Simulation summary

| Formula | Space group | System | Functional | Remark | Result |
|---|---|---|---|---|---|
| an adlayer of NH2 on Si-terminated NbSi2(10-12) | - | 1.53 nm² cell | r2SCAN+rVV10//rev-vdW-DF2 | not checked against measurements; the surface itself rearranges; may be far too high, as forms that rebuild the surface were set aside | E_form per adsorbate (mean, 15.6 nm⁻², reference states NH₃(g), H₂(g)) -0.20 eV |
| a-SiO₂ with 4.1 OH/nm² | - | etch step (*O)3Si(OH) + HF(g) + HF(g) → (*O)2SiF(OH) + *OH + HF(g) (HF breaking the Si-O back bond, with a second HF as the proton's relay), at a site where one Si atom starts bonded to O at 1.59, O at 1.61, O at 1.64, O at 1.65 Å, 1.45 nm² cell | r2SCAN+rVV10 | one patch of a glass that a learned potential made; one site of one small amorphous model; the surface is metastable, as it has a lower form | Si-F distance of the newly formed bond in the product 1.59 Å; O-H distance of the newly formed bond in the product 0.96 Å |
| reaction Rh(C2H4)(Cp)* → Rh(C2H4)* + (Cp)* on Rh(111) | - | - | harmonic transition-state theory on rev-vdW-DF2 | this method missed its lab check on barriers; DFT didn't follow the whole path | lg(k_fwd/s⁻¹) at 200 °C 11.9; lg(k_fwd/s⁻¹) at 300 °C 12.1; lg(k_fwd/s⁻¹) at 400 °C 12.2; lg(k_rev/s⁻¹) at 300 °C, site-normalised, unit coverages 8.5 |
| otherwise H-covered Si(110) | - | reaction Si2H6(g) → SiH3* + SiH3* (dissociative adsorption) at two top atoms that surface each other across a trough (bare Si and bare Si), 1.25 nm² cell | transition-state theory on HSE06-D3(BJ)//r2SCAN+rVV10 | r2SCAN+rVV10 missed its lab check on barriers; a barrierless path may exist | common logarithm of the rate constant in s⁻¹ for the adsorbed reactant to cross the barrier at 800 °C 9.3; common logarithm of the rate constant in s⁻¹ for the adsorbed reactant to cross the barrier at 1000 °C 9.6 |
| clean Ru(0001) surface | - | surface Ru atom (bonded to 9 Ru, and to C of the adsorbate; level with the adsorbate-free surface's top heavy atom; one of 3 alike) beside the adsorbed product of the step Ru(dmbd)(CO)3 → Ru(dmbd)(CO)2* + CO* (dmbd = 2,3-dimethylbutadiene), coverage 0.99 per nm² | RPBE ΔSCF on r2SCAN+rVV10 geometries | its lab check passed, but had no case like this; the product may have lower forms | Ru 3d5/2 binding energy (referenced to the Fermi level, calibrated to one measured line) 279.60 eV; ΔBE(Ru 3d5/2) vs. the substrate peak -0.39 eV |
| non-crystalline InGaZnO₄ formed by cooling at 3 kelvin per picosecond | - | O atom (bonded to 1 In and 2 Ga; to 1 In, 2 Ga and 1 Zn without the defect; 2.75 Å from the defect) at interstitial H (charge +1; as a hydroxyl; nearest metals Ga at 2.3 Å, Ga at 2.7 Å, In at 2.8 Å, Zn at 2.9 Å and In at 3.0 Å) | DFT-r2SCAN | such values missed their lab check; a learned potential made the glass; includes a lasting rearrangement of the glass; the sign means little, as η is near 1 | nuclear quadrupole coupling constant C_Q of ¹⁷O 4.38 MHz; asymmetry parameter η of the electric field gradient tensor 0.97 |
| orthorhombic disilicon dinitride oxide | Cmc2₁ | Naᵢ center | DD-RSH-CAM | - | closest sodium–oxygen distance, charge state +1 2.31 Å |
| β-Si3N4 | P63/m | Hf on Si's site, net spin 1 μB at charge -1 and 0 μB at charge -2 | HISS | such values missed their lab check | FWHM at 0 K of the luminescence from hole capture by a centre of charge -2 0.79 eV |
| H-terminated Si₀.₅Ge₀.₅(100)-(2×1) surface with one H per dimer atom | - | etch step (*Si)GeF3 + HF(g) + H2O(g) → *SiH + GeF4(g) + H2O(g) (HF breaking the last Ge-Si back bond, with H2O as the proton's relay; once the site has reacted with 2 HF), at a site where one Ge atom starts bonded to F at 1.72, F at 1.74, F at 1.74, Si at 2.39 Å, 1.22 nm² cell | transition-state theory on rev-vdW-DF2//r2SCAN+rVV10 | r2SCAN+rVV10 missed its lab check on barriers; one random arrangement of the alloy | lg(k/s⁻¹) at 25 °C, reactant already adsorbed -20.7; lg(k/s⁻¹) at 250 °C, reactant already adsorbed -7.0; lg(k/s⁻¹) at 600 °C, reactant already adsorbed 0.3 |
| clean Pt(111) surface | - | Cl atom (in ClMoO2; bonded to Mo) of the adsorbed product of the step MoO2Cl2 → MoO2Cl* + Cl*, coverage 0.94 per nm² | r2SCAN ΔSCF on r2SCAN+rVV10 geometries | not checked against measurements; the program warned about the relaxation's electronic state; the product may have lower forms | Cl 2p3/2 binding energy plus the adsorbate-free surface's work function minus the 2p3/2 binding energy of Cl bonded to Mo in gaseous MoO₂Cl₂ -2.54 eV; Cl 2p3/2 binding-energy shift excluding final-state relaxation, relative to Cl bound to Mo in gaseous MoO₂Cl₂ and aligned to the vacuum level by adding the adsorbate-free work function -0.23 eV; core-hole screening part of the Cl 2p3/2 CLS relative to Cl bonded to Mo in an isolated MoO₂Cl₂ molecule, with the pre-adsorption surface work function added to the binding energy -2.31 eV |
| gaseous BHBr2 | - | name: dibromoborane | ωB97M-V without VV10//ωB97X-D3(BJ) | - | permanent dipole moment (PDM) 0.38 D |
| thermal ALD of Mo on Mo(110) from MoCl4, then HI, then H2 | - | doses: 10 Pa for 2 s then 100 Pa for 10 s then 100 Pa for 10 s, with 5 s purges | a mean-field microkinetic model on r2SCAN+rVV10//rev-vdW-DF2 (worse than guessing on published processes) | this model missed its lab check | ALD window start temperature (temperature scan 50 to 400 °C) 200 °C |
| isolated neutral Sn–Sb diatomic system | - | lowest electronic state found, relative to the separate atoms | scalar-relativistic ωB97M-V | not checked against measurements | two-body interaction energy at 2.4 Å separation -1.898 eV |
| HfO₂ in the monoclinic P21/c phase with Si on 12.5% of cation sites, the dopants occupying adjacent cation planes in turn, planes perpendicular to the polar-phase b axis | - | stress-free, Hf28Si4O64 cell | DFT-HSE06 | the monoclinic phase is strongly distorted | average low-frequency dielectric constant at constant strain 17.3; minimum principal static dielectric constant (clamped, constant strain) 14.7; middle principal static relative permittivity at fixed strain 17.3; largest principal static ε_r at constant strain 19.8 |
| a free-standing (001) film of 2 cation layers cut from tetragonal (P42/nmc) HfO2 | - | indexed on a 3.6 × 3.6 × 5.2 Å cell, with 2 H2O taken up on each face per 25 Å² cell | LDA on r2SCAN+rVV10 geometries | not checked against measurements; the film left that phase as it relaxed, and what it became depends on the search; sensitive to the arrangement of H | absolute value of the vacuum-level discontinuity across the film 0.01 eV |
| additional Ru atom in carbon-doped oxide (SiCOH) with one methyl per Si atom | - | mean over cells' lowest sites | DFT-r2SCAN | not checked against measurements; the glass is a bond-switching model | (2+/+) level relative to the valence band maximum 0.82 eV; (+/0) level relative to the valence band maximum 2.13 eV; acceptor ionization energy (0/−) 4.62 eV |
| clean Cu(111) surface | - | reaction SiH3(NiPr2) → C6H16NSi* + H* (by C-H scission; SiH3(NiPr2) = (diisopropylamino)silane), 0.88 nm² cell | RPBE//r2SCAN+rVV10 | r2SCAN+rVV10 missed its lab check on barriers | surface reaction barrier starting from the adsorbed state 1.28 eV; energy of the transition state with respect to the separated reactants 2.09 eV |